crystal  symmetry  method  remark  result
MnFrBr<sub>3</sub>  P6<sub>3</sub>/mmc  r2SCAN+U+rVV10  -  elastic constant C<sub>11</sub> 32.9 GPa; elastic constant C<sub>12</sub> 11.5 GPa; elastic constant C<sub>13</sub> 6.7 GPa; elastic constant C<sub>33</sub> 45.5 GPa; elastic constant C<sub>44</sub> 5.4 GPa
TlLaI  R-3m  r2SCAN+rVV10  -  conduction-band effective mass parallel to the ab plane 0.65 m_e; electron effective mass along [001] 0.71 m_e
Co(C<sub>2</sub>H<sub>8</sub>N<sub>2</sub>)(C<sub>2</sub>O<sub>4</sub>)  P-1  r2SCAN+rVV10  -  magnetization M 0.0 μB per atom
IrMn<sub>2</sub>Sc<sub>3</sub>Ge<sub>3</sub>  Amm2  DFT-r2SCAN  -  V/N 17 Å3/atom
C16H12BrMnN2O3S  P-1  r2SCAN+rVV10 shifted to the HSE06 gap  -  computed E<sub>onset</sub> − E<sub>g</sub> 0.08 eV; energy at which direct absorption first reaches 10 per micrometre 2.90 eV; direct optical absorption coefficient α at λ = 589 nm 0.00 per μm; photovoltaic efficiency limit of a 0.5 μm film from direct optical transitions 11.2 %
CdLiRbTe<sub>2</sub>  I-4m2  r2SCAN+SOC  -  spin-orbit split-off energy 0.80 eV; SOC-induced valence-band spin splitting 0.00 meV; valence-band spin-splitting coefficient α 0.07 eV Å; conduction band spin-splitting energy 0.00 meV; spin-splitting coefficient α<sub>CB</sub> 0.19 eV Å
CuSrN  C2/c  DFT-r2SCAN  -  elastic constant C<sub>44</sub> 34.6 GPa; elastic constant C<sub>55</sub> 33.0 GPa; elastic constant C<sub>66</sub> 43.5 GPa; elastic constant C<sub>15</sub> -0.6 GPa; elastic constant C<sub>25</sub> -3.3 GPa; elastic constant C<sub>35</sub> 0.1 GPa
ZrNiCuAl  P-3m1  DFT-r2SCAN  metallic, and in good metals electrons carry most of the heat  electron thermal conductivity k<sub>e</sub> at 300 K (WF law) 25 W/(m K); Pugh ratio (K/G) 2.00; P-wave velocity V<sub>P</sub> 6.06 km s⁻¹; sound velocity v<sub>T</sub> (shear mode) 3.32 km s⁻¹; average speed of sound 3.70 km s⁻¹; Θ<sub>D</sub> 448 K; minimum lattice thermal conductivity κ<sub>min</sub> 1.2 W/(m K)